orthorhombic SiSe2, +1% biaxial strain in the (100) plane, other dimensions held by rev-vdW-DF2 -> theoretical bandgap energy 1.5 eV; vs expt.: unstrained SiSe2 (phase not stated): band gap = 2.4 eV
MnCd3O4 (P4/mmm, No. 123) by revPBE -> theoretical bandgap energy 0.0 eV
Ti3VSi8 (Amm2), -0.8% biaxial strain in the (001) plane by DFT-LDA -> theoretical bandgap energy 0.0 eV
ordered Hg0.25Zn0.75S (P3m1, No. 156) by mBJ -> theoretical bandgap energy 2.0 eV
LiRhAl2 (Fm-3m) by DFT-LDA -> theoretical bandgap energy 0.0 eV
GaP, +1.2% biaxial strain in the (001) plane by DFT (PBE) -> theoretical bandgap energy 1.4 eV; vs expt.: unstrained GaP (zincblende, F-43m): band gap = 2.35 eV (0 K)
MoO3 (Ama2, No. 40) by DFT (PBEsol) -> theoretical bandgap energy 2.1 eV; vs expt.: MoO3 (Pnma): band gap = 2.9 eV (crystalline)
NbCo (Pm-3m, No. 221) by AM05 -> theoretical bandgap energy 0.0 eV
Pb3SnTe4 (P4/mmm, No. 123) by DFT (PBEsol) -> theoretical bandgap energy 0.3 eV
Ga2AlP3 (I-4m2) by HSE06@PBE -> theoretical bandgap energy 2.3 eV
Nb3TaC3Si (P3m1, No. 156) by DFT (PBE) -> theoretical bandgap energy 0.0 eV
Pt by DFT (r2SCAN) -> theoretical bandgap energy 0.0 eV; vs expt.: band gap = 0 eV (a metal, no gap)